Calculated properties

HSE predicts that trigonal MgLaNi$_{2}$P$_{2}$ [P$\bar{3}$m1] (-1.5% biaxial strain in the (11-20) plane) has a lowest optical phonon frequency at Γ (imaginary shown as negative) of 120.7 cm⁻¹.

HSE gives Pt3Te2 [R32] an electronic density of states near the Fermi level (within about 0.2 eV) of 0.259 states/eV per atom, a G$_{H}$ of 42.05 GPa, a polycrystalline Young's modulus (Hill) of 112.6 GPa, an elastic constant C$_{11}$ of 182.5 GPa, an elastic constant C$_{12}$ of 107.5 GPa and an elastic constant C$_{13}$ of 71.10 GPa.

GGA-PBEsol predicts that trigonal Nb$_{5}$WC$_{3}$ [P3m1] (remark: without LO-TO splitting) has a highest phonon wavenumber at q = 0 (without LO–TO splitting) of 654 cm⁻¹.

HSE predicts that triclinic Ca$_{4}$SnN$_{4}$ [P$\bar{1}$] (on the lattice of Ca4TiN4) has a calculated lowest direct band-gap energy E$_{dir}$ of 2.231 eV.

HSE predicts that wolframite nickel(II) tungstate (+0.75% biaxial strain in the (010) plane) (remark: not the ground state) has a lowest optical phonon frequency at Γ (imaginary shown as negative) of 93.52 cm⁻¹.

rVV10+SOC gives tetragonal Ba$_{2}$HfS$_{2}$Se$_{2}$ [I4/mmm] (+1.2% biaxial strain in the (001) plane) a cell volume per atom of 29.8 Å³/atom.

r²SCAN gives ZrNb [P4/nmm] a product of resistivity and electron mean free path along the c direction of 11.22 10⁻¹⁶ Ω m².

HSE03 predicts that tetragonal MgCu$_{4}$P$_{2}$ [P4$_{2}$/mnm] has a cell volume per atom of 13.9 Å³/atom.

HSE06+D3(BJ) gives trigonal ZrPt$_{2}$S$_{2}$Se$_{4}$ [P3m1] an elastic constant C$_{33}$ of 53.35 GPa, an elastic constant C$_{44}$ of 33.24 GPa and a Poisson's ratio (Voigt–Reuss–Hill average) of 0.210.

r²SCAN gives orthorhombic AgCNS (-3% biaxial strain in the (001) plane) (remark: doubtful: two programs disagree under PBEsol) a strain perpendicular to the (001) plane of 5.120 %.

LDA gives Ga4BNP4 [Cm] a m$_{e}$* of 0.32 mₑ.

optB86b-vdW predicts that rhombohedral Sn$_{4}$MgS$_{5}$ [R$\bar{3}$m] (on the lattice of Pb4MgS5) has an electronic density of states near the Fermi level (within about 0.2 eV) of 0.023 states/eV per atom.

GGA-PBEsol predicts that BaRhIrAl2 [I-4m2] (on the lattice of BaRhIrSn2) has an electronic density of states near the Fermi level (within about 0.2 eV) of 0.401 states/eV per atom, a Drude ħω_p (rms average over x, y and z) of 2.790 eV, an ab-plane unscreened plasma frequency of 3.013 eV, a ⟨ρλ⟩ (orientational average) of 30.16 10⁻¹⁶ Ω m² and a ρλ figure of merit for basal-plane transport of 28.50 10⁻¹⁶ Ω m².

PET-OMAD-S (machine-learned potential) gives cubic ZrCu$_{2}$Cd [Fm$\bar{3}$m] (remark: without LO-TO splitting) a highest phonon wavenumber at q = 0 (without LO–TO splitting) of 202 cm⁻¹.

r2SCAN+D3(BJ) predicts that orthorhombic RbSc$_{2}$Cl$_{7}$ [Cmmm] (-1.5% biaxial strain in the (001) plane) (remark: without LO-TO splitting) has a highest phonon wavenumber at q = 0 (without LO–TO splitting) of 330 cm⁻¹.

r²SCAN gives hexagonal SrPdGa [P$\bar{6}$m2] a formation energy per atom of -0.69 eV per atom.

SOGGA predicts that orthorhombic Ag$_{3}$Cu [Pmm2] has an electronic density of states near the Fermi level (within about 0.2 eV) of 0.303 states/eV per atom and a Fermi velocity averaged over the Fermi surface of 11.21 10⁵ m/s.

GGA-PBEsol gives rhombohedral Zr$_{2}$CSn [R$\bar{3}$m] a calculated band-gap energy of 0.00 eV.

r²SCAN predicts that LiScSn2O6 [R3] has a density ρ of 5.581 g/cm3, an average distance from each atom to its closest neighbor of 2.041 Å, an a-axis lattice constant of 5.302 Å, a c of 14.13 Å and an average distance between Sn and its 6 nearest neighbours of 2.076 Å.

r²SCAN predicts that trigonal Mg$_{6}$IrAg$_{2}$ [P$\bar{3}$m1] (on the lattice of Mg6IrRh2) has an average distance from each atom to its closest neighbor of 2.683 Å and a mean distance between the silver site and the 14 closest atoms of 2.952 Å.

MACE-MPA-0 (machine-learned potential) gives trigonal PdHgS$_{2}$ [P3m1] a formation energy per atom of -0.09 eV per atom.

r2SCAN+rVV10 predicts that trigonal Na$_{3}$HF$_{2}$ [P$\bar{3}$m1] has a cell volume per atom of 12.2 Å³/atom.

PBEsol+DMFT predicts that rock-salt titanium monocarbide (+1% uniaxial strain along [111]) has a maximum long-time d-shell magnetic moment in the paramagnetic phase of 0.000 μB, a maximum instantaneous local moment of a d shell of 1.484 μB and a mass enhancement factor of 1.038.

SevenNet-0 (machine-learned potential) predicts that Hf2SiN [P63/mmc] has a cell volume per atom of 15.1 Å³/atom.